Calculated properties

HSE06 hybrid DFT gives a (11-20) slab of ordered In0.75Ga0.25P0.5Sb0.5 (space group R3m, no. 160) (thickness t = 10.8 Å) an electron affinity χ of 3.83 eV.
r2SCAN+SOC predicts that a two-dimensional crystal of ordered GeS0.375Se0.375Te0.25 (space group Cm, no. 8) (1-layer slab) (remark: doubtful) has an electron affinity χ of 3.53 eV.
HSE06 hybrid DFT predicts that the (100) surface of Tl2MnSnTe4 (space group I-42m) (8.4 Å film) (remark: not the ground state) has an electron affinity χ of 4.38 eV.
HSE06+D3 gives a two-dimensional crystal of AsP5 (space group Cm, no. 8) (2-layer stack) (remark: doubtful) an electron affinity χ of 4.08 eV.
DFT (PBEsol) predicts that a (001) slab of scheelite-type SrZnF4 (thickness t = 8.7 Å) has an electron affinity χ of 3.00 eV.
DFT (PBEsol) gives the (100) surface of Mg2AgAlS4 (space group I-42m) (14.2 Å film) an electron affinity χ of 4.73 eV.
rVV10 gives a two-dimensional crystal of Nb3SBr7 (space group P3m1, no. 156) (2-layer stack) (remark: doubtful) an electron affinity χ of 5.94 eV.
HSE06 hybrid DFT predicts that a (100) slab of Cs2MgSnTe4 (space group I-42m, no. 121) (thickness t = 13.6 Å) has an electron affinity χ of 3.59 eV.
DFT-LDA gives a (001) slab of BaAg2GeS4 (space group I222, no. 23) (thickness t = 11.9 Å) an electron affinity χ of 4.27 eV.
revTPSS predicts that a (001) slab of theta-Al2O3 (thickness t = 10.9 Å) has an electron affinity χ of 3.54 eV. When Al2O3 (phase not stated) is measured, the electron affinity is 1.35 eV.
HSE06 hybrid DFT gives a neutral Ga-on-Te antisite (site 6 of 6) in a sheet of InGa2Te3 (36-atom cell) (remark: doubtful) an electron affinity χ of 4.56 eV.
r2SCAN meta-GGA predicts that the (110) surface of K2LiInAs2 (space group Cmce) (9.9 Å film) has an electron affinity χ of 2.54 eV.
HSE06+D3 gives a two-dimensional crystal of C3NH5Br (space group P-1, no. 2) (2-layer stack) an electron affinity χ of 2.59 eV.
rVV10 predicts that a two-dimensional crystal of La2SeF2Cl2 (space group R-3m, no. 166) (2-layer stack) has an electron affinity χ of 4.27 eV.
DFT (PBEsol) gives a (11-20) slab of ordered Ga0.75Al0.25N (space group R3m, no. 160) (thickness t = 7.9 Å) an electron affinity χ of 4.02 eV.
HSE12s gives a (001) slab of Sr2ZnO3 (space group C2/c, no. 15) (thickness t = 5.9 Å) an electron affinity χ of 2.06 eV.